tetragonal CsSeCN (P4mm) / r²SCAN+rVV10 / net moment 0.00 μB/atom
Pb2Sc2O5 (Pbam) / r2SCAN / static permittivity 39.5
AgInP2Se6 (R3) / r2SCAN / hole mass in the heaviest direction 9.36 mₑ / holes' distance to the next band at their edge 0.35 eV / electrons' least distance to the next band, among the states near their edge 0.96 eV / holes' least distance to the next band, among the states near their edge 0.03 eV / mean hole mass within the layers in r2SCAN 1.31 mₑ
orthorhombic Li$_{6}$Tl$_{2}$Si (Cmmm) / r2SCAN / density 4.60 g/cm³ / cohesive energy 2.22 eV/atom / states at Fermi level 0.358 per eV per atom
orthorhombic Y$_{3}$ZnC (Cmcm) / PBEsol / energy of formation -0.29 eV/atom
monoclinic SrBeF$_{4}$ (P2$_{1}$/c), temperature: 300 / Boltzmann equation in PET-MAD, on a structure that the potential relaxed and DFT didn't / mean lattice thermal conductivity at 300 K by the Boltzmann equation in a learned potential 1.05 W/(m K) / lattice thermal conductivity in its best direction at 300 K by the Boltzmann equation in a learned potential 1.18 W/(m K) / lattice thermal conductivity in its worst direction at 300 K by the Boltzmann equation in a learned potential 0.95 W/(m K) / ratio of the best direction's lattice thermal conductivity to the worst's at 300 K by the Boltzmann equation in a learned potential 1.25 / mean lattice thermal conductivity with one isotope of each element at 300 K by the Boltzmann equation in a learned potential 1.05 W/(m K) / mean width of the phonons, as a share of their frequency, at 300 K by the Boltzmann equation in a learned potential 7.5 %
tetragonal Sr$_{2}$ScPd$_{7}$P$_{3}$ (I$\bar{4}$m2) / r2SCAN / share of sunlight that a flat surface absorbs 46 % / plasmonic quality −ε1/ε2 at 633 nm 0.11 / reflectance at 633 nm 54 % / transmittance of daylight through a film 10 nm thick 32 % / contrast of the reflectance between polarisations at 633 nm 9 points / ratio of the second-greatest to the greatest of the three principal plasma energies 1
rhombohedral Zn$_{4}$P$_{2}$Se (R$\bar{3}$m) / r²SCANh / net moment 0.00 μB/atom